Simulation summary

LDA gives a (100) thin film of CaPtAl (approximately 7 Å thick) a work function φ of 4.4 eV.
MS-B86bl gives a neutral vacancy on the Se sublattice (V$_\text{Se}$) (next to 3 Ni) in a sheet of IrNi$_{3}$Se$_{8}$ (supercell size: 36 atoms) (remark: doubtful) a work function φ of 5.2 eV.
r2SCAN predicts that the (010) surface plane of orthorhombic ScTi$_{2}$N$_{3}$ (Immm, orthorhombic) (d$_{slab}$ = 6.4 Å) has a work function φ of 2.5 eV.
HSE06 gives the (10$\bar{1}$1) surface plane of rhombohedral Ir$_{2}$Pd$_{3}$ (R$\bar{3}$m, rhombohedral) (d$_{slab}$ = 7.1 Å) a work function φ of 5.1 eV.